Computed values

Formula  Symmetry  Case  Functional  Length of the most stretched Ga–N bond at 38.5% shear strain [angstrom]  Length of the most stretched Ga–N bond at 42% shear strain [angstrom]  Length of the most stretched Ga–N bond at 45.5% shear strain [angstrom]  Length of the most stretched Ga–N bond at 49% shear strain [angstrom]  Length of the most stretched Ga–N bond at 52.5% shear strain [angstrom]
GaN  F-43m  in shear on (111) along [11-2], other stresses relaxed  r2SCAN meta-GGA  2.012  2.026  2.038  2.052  2.064